With PBEsol, we obtain for trigonal AlBaHSi in P3m1 (under biaxial strain of -2.4% in the (0001) plane) a calculated minimum direct band gap of 1.299 eV.